First-principles data

1. LaTi₂Ga₄(101) (space group I4/mmm), 12.7-Å-thick slab: HISS N(E) within ~0.2 eV of EF 0.525 states/eV per atom